First-principles data

Crystal  Space group  System  Theory  Remark  Result
ZrO₂ (orthorhombic, Pca21, polar) with 1.56% of the anions replaced by N and 1.56% by Cl  -  no applied stress or strain, modeled with a Zr₃₂O₆₂NCl cell  LDA  not checked against measurements  a 5.229 Å; b-axis lattice constant 5.034 Å; cell length c 5.046 Å
amorphous form of Ga₂O₃  -  Ga atom (bonded to 4 O; 3.29 Å from the defect) at interstitial H (charge -1; as H on metal; nearest metals Ga at 1.6 Å, Ga at 2.8 Å, Ga at 2.9 Å, Ga at 3.0 Å and Ga at 3.2 Å)  LAK on r2SCAN geometries  such values missed their lab check; a learned potential made the glass; usually not the lowest form at this charge  gallium-71 quadrupolar coupling C_Q 22.3 MHz
the aqueous cleavage of the Ge-O bond of Ge(OH)F2-OSiH3 (a cluster model of SiGe's oxide) by HF  -  3 further explicit waters, etchant at 1 mol/L, associative path  r2SCAN-D4/SMD//B3LYP-D4  this method missed its lab check; another path, with a much lower barrier, may be taken instead  Gibbs free energy barrier at 25 °C (largest rise from the reactants or any preceding minimum) 41.0 kJ mol⁻¹; log10 of the Eyring rate constant per bond (s⁻¹) at 25 °C and 1 M etchant 5.6
Ru(0001) surface with a 1/4 ML p(2×2) oxygen adlayer in hcp hollow sites  -  O atom (bonded to W, and to Ru of the surface) of intact adsorbed WOCl4, surface concentration Γ = 0.99 nm⁻²  RPBE ΔSCF on r2SCAN+rVV10 geometries  not checked against measurements; at best metastable, as a reacted form is lower  O 1s binding energy shift relative to O bonded to W in gas-phase WOCl₄ (work function of the adsorbate-free surface added) -3.17 eV
HfZrO₄  Pc  complex formed by an aluminum substitutional on zirconium and a lanthanum substitutional on hafnium, polar orthorhombic phase, Hf and Zr in alternate (001) planes, charge -1, spin 1/2, about C1 symmetry, nucleus: La with 8 O at 2.32 to 2.77 Å, part of the defect, 2.49 Å from the atom with the most spin  HSE06  this charge is never the stable one; the isotropic part lacks core polarization  lanthanum-139 principal hyperfine constant closest to zero 24.9 MHz; intermediate-magnitude principal value of the ¹³⁹La hyperfine tensor 25.3 MHz; lanthanum-139 principal hyperfine constant A_zz (largest in magnitude) 80.1 MHz
cyclo[CHCHCHCHCHCHCHCH] adsorbate on the Al/Cu-terminated (001) surface of CuAl in its η2 phase (axis setting b < c < a)  -  -  detailed balance with unit sticking on optB88-vdW//rev-vdW-DF2  the same calculation in rev-vdW-DF2 missed its lab check on binding energies  log10 of the rate constant for desorption in s⁻¹ at 200 °C -8.8; log10 of the rate constant for desorption in s⁻¹ at 300 °C -4.2; log10 of the rate constant for desorption in s⁻¹ at 400 °C -1.0
stibnite Sb2S3  Pnma  interstitial Ti, in the growth that favours it most, with chemical potentials relative to the elements of -3.5 eV for Ti  r2SCAN+rVV10 with HSE06 band edges  a lower state may be missing; the guest may have taken a host atom's site; not checked against measurements  formation energy in the 0 charge state with the Fermi level at the valence band maximum 2.37 eV; formation energy in the -2 charge state with the Fermi level at the valence band maximum 5.47 eV
bare molybdenum (110) substrate  -  band of the skeletal bend at CH bonded to two C and Ru (the lower in wavenumber of 2 such; 2 modes per cell) at the reacting site after the step RuCp2 → Ru(C5H5)* + C5H5*, cell covering 1.1 square nanometres  PBEsol  such values missed their lab check in r2SCAN+rVV10; the product may have lower forms  intensity-weighted centroid of the harmonic frequencies 565 1/cm
pristine rutile TiO₂(110)  -  N atom (in C6H18HfN3; bonded to 2 C and Hf, and to Ti of the surface; one of 2 alike) of reacted Hf(NMe2)4 (split into C6H18HfN3 (on O and Ti) and C2H6N (on Ti)), surface concentration Γ = 0.87 nm⁻²  HSE06 ΔSCF on r2SCAN+rVV10 geometries  not checked against measurements; other products may be lower  shift of the nitrogen 1s binding energy from that of nitrogen bonded to 2 C and one Hf in tetrakis(dimethylamino)hafnium vapour 1.03 eV
bare (110) surface of rutile SnO₂  -  band of the symmetric Mo-O stretch of O bonded to Mo and two Sn (one mode per cell) at the reacting site after the step MoO2Cl2 → MoO2Cl* + Cl*, cell covering 1.3 square nanometres  rev-vdW-DF2  not checked against measurements; the product may have lower forms  IR intensity per cell with the field normal to the surface 44 km/mol
(001)-oriented ferroelectric KNbO₃ film (P4mm) sandwiched between short-circuited VN(001) electrodes  -  16 cation planes thick, ending in NbO2 below and KO above, rock-salt VN strained to fit the film, started as one domain, polarized away from the top interface  HSE06 band edges on the r2SCAN+rVV10 line-up  this method missed its lab check; sensitive to the k-mesh; carriers spilled into the film in r2SCAN+rVV10, so barriers and fields reflect a pinned band edge, not the interface  electron barrier Φ_e at the interface with negative bound polarization charge -0.26 eV; electron Schottky barrier height with polarization pointing toward the interface -0.05 eV; φ_Bp at the interface where P points from the electrode into the film 3.17 eV; E_F − E_V at the interface that the polarisation points towards 2.96 eV
clean (2×2)-reconstructed InN(0001) with indium adatoms  -  neutral P atom on N's site, cell cross-section 1.30 nm² parallel to the surface  r2SCAN+rVV10  this method missed its lab check; its electronic state is in doubt  segregation energy from the sixth atomic layer to the second atomic layer, negative if favourable -0.70 eV
hydroxylated α-Al₂O₃(0001) slab carrying 15.3 bridging OH groups per square nanometre  -  reaction O-AlMeCl* + H2O2 → O-AlCl(OMe)* + H2O (oxidant's insertion; following O-H* + AlMe2Cl → O-AlMeCl* + CH4; the grafted Al is bonded to one O and two OH of the surface), calculated in a cell of 1.37 square nanometers  r2SCAN+rVV10  -  computed band gap of the thin slab before the reaction step (surface states included) 4.96 eV; computed thin-slab E_g including surface states after reaction and desorption of any gaseous byproduct 5.15 eV
Zr in place of one Si atom 2.6 Å below the Si/Ti-terminated Ti5Si3(0001) surface  -  -  rev-vdW-DF2  this method missed its lab check on pure metals  substitutional energy of Zr at the Si site (μ_Zr and μ_Si from the pure solids) 3.49 eV; E_seg (vs. equivalent site 5.1 Å deep, negative when this site is preferred) -0.33 eV
TiBr₄ on the fully Si–H terminated Si(111) surface  -  adsorbed as the whole molecule, 0.87 per square nanometre  RPBE-D3//r2SCAN+rVV10  not checked against measurements  E_ads (negative for stable adsorption) -0.42 eV
gas-phase ligand exchange SnCl2 + Si(CH3)3(N(CH3)2) → Sn(N(CH3)2)Cl + SiCl(CH3)3  -  -  ωB97M-V//ωB97X-D3(BJ)  not checked against measurements  ΔH_rxn at 298 K 17.5 kJ mol⁻¹; molar Gibbs energy change on reaction at 100 °C and a pressure of 1 bar 20.7 kJ mol⁻¹; molar Gibbs energy change on reaction at 200 °C and a pressure of 1 bar 21.2 kJ mol⁻¹; molar Gibbs energy change on reaction at 300 °C and a pressure of 1 bar 21.6 kJ mol⁻¹; molar Gibbs energy change on reaction at 400 °C and a pressure of 1 bar 21.9 kJ mol⁻¹